DFT results

Re adatom on suspended graphene with a 5-7 tilt grain boundary (misorientation angle 21.8°), in its adsorbed configuration | r²SCAN+rVV10 (remark: this method missed its lab check) | distance from the sheet's mid-plane 2.22 Å
one Ru atom on suspended single-layer 1T-SnS2 with a closest-spaced pair of V_S, one per face, in its adsorbed configuration | r²SCAN+rVV10 (remark: this method missed its lab check) | distance from the sheet's mid-plane 1.00 Å
Pd adatom on free-standing 1H-MoS2 monolayer with a θ = 21.8° 5-7 tilt GB featuring S-S bonds, in its adsorbed configuration | r²SCAN+rVV10 (remark: this method missed its lab check) | distance from the sheet's mid-plane 1.20 Å
single Li atom on freestanding monolayer h-BN with a tetravacancy (one B and its three nearest neighbours missing), in its adsorbed configuration | r²SCAN+rVV10 (remark: this method missed its lab check) | distance from the sheet's mid-plane 0.02 Å
one Cu atom on free-standing monolayer h-BN with a divacancy, where it lands | r²SCAN+rVV10 (remark: this method missed its lab check) | distance from the sheet's mid-plane 0.04 Å
one Ga atom on free-standing pristine monolayer 1T-HfSe2, at the transition state for passing through | r²SCAN+rVV10 | distance from the sheet's mid-plane 0.61 Å | Bader charge of Ga 0.50 e | shortest Ga-Se distance 2.29 Å | shortest Ga-Hf distance 2.51 Å | deformation energy of the sheet 4.40 eV
one Na atom on a perfect, vacancy-free 1T-TiS2 ML sheet (freestanding), at the first-order saddle point of the penetration path | r²SCAN+rVV10 | distance from the sheet's mid-plane 0.00 Å | Bader charge of Na 0.79 e | Hirshfeld moment of Na 0.00 μB | net spin moment 1 μB | shortest Na-Ti distance 2.50 Å | shortest Na-S distance 2.56 Å
one Li atom on a perfect, vacancy-free 1T-SnS2 ML sheet (freestanding), at the first-order saddle point of the penetration path | r²SCAN+rVV10 | distance from the sheet's mid-plane 0.23 Å | Bader charge of Li 0.86 e | shortest Li-S distance 2.17 Å | shortest Li-Sn distance 2.40 Å | deformation energy of the sheet 2.44 eV
Na single atom on pristine InSe monolayer, free-standing, in its adsorbed configuration | r²SCAN+rVV10 (remark: this method missed its lab check) | distance from the sheet's mid-plane 4.45 Å
one titanium atom on an unsupported, defect-free monolayer of 1H-TaS2, at the first-order saddle point of the penetration path | rev-vdW-DF2 | distance from the sheet's mid-plane 0.87 Å | Bader charge of Ti 1.40 e | Hirshfeld moment of Ti 0.00 μB | net spin moment 0 μB | shortest Ti-S distance 2.24 Å | shortest Ti-Ta distance 2.60 Å
one Ti atom on free-standing monolayer 1H-MoS2 with Re in place of one Mo, at the transition state for passing through | r²SCAN+rVV10 | distance from the sheet's mid-plane 0.80 Å | Bader charge of Ti 1.54 e | Hirshfeld moment of Ti 0.12 μB | net spin moment 1 μB | shortest Ti-S distance 2.23 Å | shortest Ti-Re distance 2.37 Å
one In atom on free-standing monolayer 1H-MoS2 with Re in place of one Mo, where it lands | r²SCAN+rVV10 (remark: this method missed its lab check) | distance from the sheet's mid-plane 3.78 Å
one W atom on free-standing monolayer 1H-MoTe2 with two Te vacancies, one in each face and as close as they can be, at the transition state for passing through | r²SCAN+rVV10 (remark: the top is a crossing of two electronic states) | distance from the sheet's mid-plane 1.57 Å | Bader charge of W 0.29 e | Hirshfeld moment of W 0.63 μB | net spin moment 0 μB | shortest W-Mo distance 2.36 Å | shortest W-Te distance 2.70 Å
one Hf adatom on free-standing monolayer 1H-MoS2 with a pore made by emptying the three S columns around one ring, in its adsorbed configuration | r²SCAN+rVV10 (remark: this method missed its lab check) | distance from the sheet's mid-plane 1.72 Å
single Co adatom on free-standing monolayer h-BN containing a B monovacancy with its 3 edge atoms substituted by O, at the first-order saddle point of the penetration path | r²SCAN+rVV10 | distance from the sheet's mid-plane 0.20 Å | Bader charge of Co 0.50 e | Hirshfeld moment of Co 1.19 μB | net spin moment 1 μB | shortest Co-O distance 1.85 Å | shortest Co-B distance 2.07 Å
one manganese atom on an unsupported, defect-free monolayer of 1H-WSe2, in its adsorbed configuration | r²SCAN+rVV10 (remark: this method missed its lab check) | distance from the sheet's mid-plane 3.39 Å